Simulation summary

BiNbO4 in C2/c by r2SCAN shifted to the HSE06 gap → refractive index at long wavelengths 2.27, electronic permittivity 5.17, refractive index at 589 nm 2.37, birefringence at long wavelengths 0.367, birefringence at 589 nm 0.417, Abbe number 17